First-principles data

amorphous SiO2 with 4.1 OH per nm², reacted WF6 (split into F5W (on O) and F (on Si)), coverage 0.69 per nm² / r2SCAN on r2SCAN+rVV10 geometries (remark: one small patch, and a learned potential made the glass; the surface is metastable, as it has a lower form; other products may be lower) / shift of the vacuum level by the adsorbate (relative to the adsorbate-free surface): 0.28 eV
clean α-Al2O3(0001) surface, reacted SiI4 (split into I3Si (on Al and O) and I (on Al)), coverage 0.73 × 10¹⁴ cm⁻² / r2SCAN on r2SCAN+rVV10 geometries (remark: other products may be lower) / shift of the vacuum level by the adsorbate (relative to the adsorbate-free surface): 0.18 eV
clean AlN(10-10), intact adsorbed AlMe2Cl, coverage 1.08 × 10¹⁴ cm⁻² / r2SCAN on r2SCAN+rVV10 geometries (remark: at best metastable, as a reacted form is lower) / shift of the vacuum level by the adsorbate (relative to the adsorbate-free surface): -0.21 eV
amorphous HfO2 bearing 6.7 OH groups per square nanometer, reacted HCHO (turned into CH3O2 (with OH from the slab, on Hf)), coverage 0.84 × 10¹⁴ cm⁻² / r2SCAN on r2SCAN+rVV10 geometries (remark: one small patch, and a learned potential made the glass; other products may be lower) / shift of the vacuum level by the adsorbate (relative to the adsorbate-free surface): 0.36 eV
bare monoclinic ZrO2(-111), adsorbed product of the step MoO2Cl2 → MoO2Cl* + Cl*, coverage 0.75 per nm² / r2SCAN on r2SCAN+rVV10 geometries (remark: the product may have lower forms) / shift of the vacuum level by the adsorbate (relative to the adsorbate-free surface): 0.36 eV
β-Si3N4(0001) with 6.0 NH2 and 6.0 NH per nm², adsorbed product of the step N-H* + SiMe2(NMe2)2 → N-SiMe(NMe2)2* + CH4, coverage 0.67 per nm² / r2SCAN on r2SCAN+rVV10 geometries (remark: the product may have lower forms) / shift of the vacuum level by the adsorbate (relative to the adsorbate-free surface): 0.13 eV
bare InP(110), reacted F2 (split into F (on P) and F (on In)), coverage 0.68 per nm² / r2SCAN on r2SCAN+rVV10 geometries (remark: other products may be lower) / shift of the vacuum level by the adsorbate (relative to the adsorbate-free surface): 0.40 eV
Si(100)-(2×1) with two F atoms per dimer, one at each end, reacted pyridine (inserted into a surface Si-Si bond), coverage 0.85 × 10¹⁴ cm⁻² / r2SCAN on r2SCAN+rVV10 geometries (remark: other products may be lower) / shift of the vacuum level by the adsorbate (relative to the adsorbate-free surface): -0.77 eV
amorphous InGaZnO4 bearing 6.9 OH groups per square nanometer, reacted B2H6 (split into B2H5 (on O) and H (on Ga)), coverage 0.86 × 10¹⁴ cm⁻² / r2SCAN on r2SCAN+rVV10 geometries (remark: one small patch, and a learned potential made the glass; the surface is metastable, as it has a lower form; other products may be lower) / shift of the vacuum level by the adsorbate (relative to the adsorbate-free surface): 0.08 eV
hydroxylated rutile SnO2(110), with 4.7 terminal OH and 4.7 bridging OH per nm², adsorbed product of the step O-H* + HfCl4 → O-HfCl3* + HCl, coverage 0.78 × 10¹⁴ cm⁻² / r2SCAN on r2SCAN+rVV10 geometries (remark: the product may have lower forms) / shift of the vacuum level by the adsorbate (relative to the adsorbate-free surface): 0.82 eV
bare MgO(100), intact adsorbed acetic acid, coverage 0.71 per nm² / r2SCAN on r2SCAN+rVV10 geometries (remark: at best metastable, as a reacted form is lower) / shift of the vacuum level by the adsorbate (relative to the adsorbate-free surface): -0.53 eV
bare Ge(100) p(2×2) surface with tilted dimers, intact adsorbed aniline, coverage 0.78 × 10¹⁴ cm⁻² / r2SCAN on r2SCAN+rVV10 geometries / shift of the vacuum level by the adsorbate (relative to the adsorbate-free surface): -0.77 eV